Computed values

At the HSE06 level, the Cd-Mn pair (Cd(Ga)–Mn(Ga)) in wurtzite GaN (charge -1, spin 2, about Cs symmetry, nucleus: Ga with 4 N at 1.92 to 1.96 Å, 3.2 Å from the atom with the most spin, mean of 2 alike) shows a ⁶⁹Ga nuclear quadrupole coupling eQV_zz/h of -4.82 MHz, an asymmetry parameter η of 0.40, a Voronoi spin population of the atom of 0.011 electrons, a s contribution to the site's PAW-sphere spin magnetisation of 0.003 electrons, a p-orbital spin population in the atom's PAW sphere of 0.005 electrons and a d contribution to the site's PAW-sphere spin magnetisation of 0.003 electrons.